First-principles data

alpha-Al2O3 (R-3c), As on Al's site, charge -1, spin 1/2, about C3 symmetry, nucleus: Al with 6 O at 1.79 to 1.99 Å, 3.94 Å from the atom with the most spin, mean of 3 alike by r2SCAN on HSE06 geometries → ²⁷Al CQ -5.34 MHz, spin density integrated over the atom's Voronoi cell 0.001 electrons